Within MACE-MPA-0 (machine-learned potential), AgHP2O6 in No. 155 is found to have a volume of 8 Å³ per atom.
Within DFT-PBE, Mg4TbNi in No. 189 is found to have a volume of 21 Å³ per atom.